Simulation summary

- layered hexagonal (held flat) AlN with Be on 8.33% of the cation sites and Zr on 8.33% of the cation sites, stress-free, one quasi-random Al40Be4Zr4N48 cell: HSE06 on r²SCAN+rVV10 geometries (remark: this method missed its lab check) calculated E$_{gap}$ (counting any defect levels) 3.05 eV
- monoclinic ZrO$_2$, space group P21/c, doped with thulium (6.25% of cation sites) and containing 1.56% compensating oxygen vacancies, zero stress, one Zr$_{30}$Tm$_2$O$_{63}$ special quasirandom structure (SQS): HSE06 on r²SCAN+rVV10 geometries (remark: not checked against measurements; 4f levels left out) calculated E$_{gap}$ (counting any defect levels) 5.01 eV
- polar orthorhombic (Pca21) ZrO2 with Zn on 3.12% of the cation sites and compensating vacancies on 1.56% of the O sites, (001) film at +2% biaxial strain, one quasi-random Zr31ZnO63 cell, uniform polarization reversal with oxygen crossing the cation planes, through Pbcm: HSE06 on r²SCAN+rVV10 geometries calculated E$_{gap}$ (at the transition state) 4.55 eV
- bilayer of BiTeI (Te-Bi-I from the bottom) on BiTeI (I-Bi-Te from the bottom) in AcB CbA stacking, sites labeled bottom to top, uppercase for anions and lowercase for cations: HSE06 on r²SCAN+rVV10 geometries (remark: not checked against measurements) calculated E$_{gap}$ 1.76 eV
- polar Pca2₁ phase of ZrO$_2$ with 6.25 cat.% Lu and compensating vacancies on 1.56% of O sites, (111) film, 0% biaxial strain, Zr$_{30}$Lu$_2$O$_{63}$ SQS cell, homogeneous polarization switching via Pbcm with O crossing the cation planes: HSE06 on r²SCAN+rVV10 geometries calculated E$_{gap}$ (at the transition state) 4.65 eV
- wurtzite ZnS with Cd on 8.33% of the cation sites, stress-free, one quasi-random Zn44Cd4S48 cell, lowest unconstrained path found for polarization reversal in 48 formula units: HSE06 on r²SCAN+rVV10 geometries calculated E$_{gap}$ (at the transition state) 3.33 eV
- (Mg, Ge)-codoped w-GaN with Mg on 4.17% and Ge on 4.17% of cation sites, zero stress, single Ga$_{44}$Mg$_2$Ge$_2$N$_{48}$ SQS, lowest-energy unconstrained switching path found, 48 f.u. reversed: HSE06 on r²SCAN+rVV10 geometries calculated E$_{gap}$ (at the transition state) 3.11 eV
- polar Pca2₁ phase of Hf$_{0.5}$Zr$_{0.5}$O$_2$ with 6.25 cat.% Ca and compensating vacancies on 3.12% of O sites, (001) film, +2% biaxial strain, Hf$_{15}$Zr$_{15}$Ca$_2$O$_{62}$ SQS cell, homogeneous polarization switching via Pbcm with O crossing the cation planes: HSE06 on r²SCAN+rVV10 geometries calculated E$_{gap}$ (at the transition state) 4.85 eV